Computed values

Task: estimate the LC-ωPBE-D3(BJ)/SMD//B3LYP-D4 result for HF₂⁻-induced splitting of Si(OH)₂F-OSiH₃ (SiO₂ model cluster) at its Si–O bond under aqueous conditions (6 extra explicit H2O, [etchant] = 1 M, associative pathway) (remark: this method missed its lab check; in ωB97M-V/SMD it lies below a neighboring minimum, so is no barrier from that side).
Answer: Gibbs energy ΔG of transition state 2 (transfer of hydrogen) relative to the infinitely separated reactants at 25 °C 29.6 kJ mol⁻¹